Computed values

Nb2VFe (P4/mmm); r²SCAN; permittivity at 633 nm (ε1) -4.7; permittivity at 633 nm (ε2) 31
Ca3Ni4Cu2 (C2/m); r²SCAN; permittivity at 633 nm (ε1) -4.9; permittivity at 633 nm (ε2) 14